At the DFT-r2SCAN level, AuMn₂ in I4/mmm shows a K0 of 112 GPa.

At the r2SCAN+rVV10 level, TiCe₃Sb₅ in P6₃/mcm shows a K0 of 65 GPa.

According to DFT-r2SCAN, MoTbB₄ in Pbam has a K0 of 222 GPa.

At the DFT-r2SCAN level, VAg₆F₁₂ in R3̄ shows a K0 of 46 GPa.